Compound, Symmetry, Case, Theory, Result
Sr₅Ta₅O₁₇(1 1 0) slab, Pnnm, "top layer O, then O, O (out of SrO), O, Ta₂O₂ and 2 Sr and, on the other side, top layer O, then O, O, Sr (out of SrO), O, Sr, TaO, TaO₂ and SrO", r2SCAN, mean surface energy γ 1.46 J/m^2; directionally averaged mean tensile surface stress f 1.2 N/m
CuP₁₀(0 1 1) slab, P1̄, "top layer P, then 3 P, from the bulk band edges", r2SCAN+rVV10, E_vac − E_VBM 5.2 eV